Calculated properties

At the HSE06 on r2SCAN geometries level, an O atom (bonded to 1 In, 1 Ga and 2 Zn; 3.48 Å from the defect) at an O vacancy holding one H (charge -1; as H on metal; the missing O was bonded to 2 In, 1 Ga and 1 Zn; nearest metals In at 2.0 Å, Zn at 2.0 Å, Ga at 2.5 Å, In at 2.6 Å and Zn at 3.1 Å) in amorphous In-Ga-Zn oxide (In:Ga:Zn = 1:3:6) (remark: such values missed their lab check; a learned potential made the glass; the structure isn't a minimum in HSE06; metals trap two of the electrons, and in HSE06 such forms are almost never as stable as charge +1; includes a lasting rearrangement of the glass; the sign means little, as η is near 1) shows a ¹⁷O quadrupolar coupling constant C_Q of 1.45 MHz.
At the HSE06 on r2SCAN geometries level, an O atom (bonded to 3 In and 1 Zn; 3.14 Å from the defect) at an O vacancy (charge +2; the missing O was bonded to 3 In and 1 Zn; nearest metals In at 2.4 Å, Zn at 2.5 Å, In at 2.6 Å, In at 2.6 Å and In at 3.4 Å) in amorphous 2:1:1 indium-gallium-zinc oxide (remark: such values missed their lab check; a learned potential made the glass) shows a ¹⁷O quadrupolar coupling constant C_Q of -2.98 MHz.
At the HSE06 on r2SCAN geometries level, an O atom (bonded to 2 Ga and 1 Zn at 1.83 to 2.01 Å) in amorphous InGaZnO4 of low density (4.75 g/cm³) (defect-free, quenched sample 6) (remark: such values missed their lab check; a learned potential made the glass) shows a ¹⁷O quadrupolar coupling constant C_Q of 6.01 MHz.
At the r²SCAN level, an O atom (bonded to 1 In, 2 Ga and 1 Zn; 3.41 Å from the defect) at interstitial H (charge -1; as a hydroxyl; nearest metals Zn at 2.5 Å, In at 2.6 Å, In at 2.6 Å, Zn at 2.9 Å and Ga at 3.0 Å) in amorphous In-Ga-Zn oxide (In:Ga:Zn = 2:2:1) (remark: such values missed their lab check; a learned potential made the glass; metals trap two of the electrons, and in HSE06 such forms are almost never as stable as charge +1; includes a lasting rearrangement of the glass) shows a ¹⁷O quadrupolar coupling constant C_Q of 4.46 MHz and an asymmetry parameter of the nuclear quadrupole interaction of 0.74.